Computed values

With r2SCAN, we obtain for O_i in low-density a-InGaZnO4 (ρ = 5.53 g/cm³) (charge -1, with O bonded to Zn at 1.92 Å, Ga at 2.03 Å, In at 2.62 Å) (remark: a learned potential made the glass) a Bader charge of that O of -0.83 e.